Q: What does PET-OMAD-S (machine-learned potential) give for monoclinic ZrSnS<sub>3</sub>Se (space group #12)?
A: The Hill-averaged shear modulus G<sub>H</sub> is 23.80 GPa, the E<sub>Hill</sub> is 59.05 GPa, the Hill-averaged Poisson ratio is 0.241, the polycrystalline longitudinal sound velocity is 3.923 km s⁻¹, the polycrystalline transverse sound velocity is 2.292 km s⁻¹ and the Θ<sub>D</sub> (elastic) is 264.1 K.